Calculated properties

According to HSE06, In3Ga2Bi5 (space group R3m) (on the lattice of In3Ga2Sb5) has a density of states within about 0.2 eV of the Fermi level of 0.034 states/eV per atom.